DFT results

compound & symmetry & theory & result \\
\hline
HfGeO$_{4}$ & I4$_{1}$/amd, no. 141 & r2SCAN meta-GGA & Hill-averaged shear modulus G$_{H}$ 98.19 GPa; Hill-averaged Young's modulus 257.4 GPa; stiffness matrix element C11 404.1 GPa; stiffness matrix element C12 89.64 GPa; stiffness matrix element C13 149.5 GPa; stiffness matrix element C33 470.7 GPa \\
YAlPAs & Cc, no. 9 & HSE06 hybrid DFT & crystal density 4.144 g/cm3; average nearest-neighbor distance 2.490 Å; lattice parameter a 8.270 Å; length of lattice vector b 10.15 Å; c lattice constant 5.856 Å; conventional unit cell angle β 133.7 degrees \\